Calculated properties

| formula | case | theory | remark | isotropic HFCC of ²⁹Si [MHz] | anisotropic part b of the silicon-29 hyperfine interaction (where A∥ = a + 2b) [MHz] |
|---|---|---|---|---|---|
| 4H-carborundum | Pd<sub>Si</sub>, 4H polytype, charge +1, spin 1/2, on the hexagonal site of Si, about C3v symmetry, nucleus: Si with 4 C at 1.87 to 1.88 Å, 5.01 Å from the atom with the most spin, mean of 3 alike | DD-PBE0 on HSE06 geometries | the isotropic part lacks core polarization | -12.4 | -1.37 |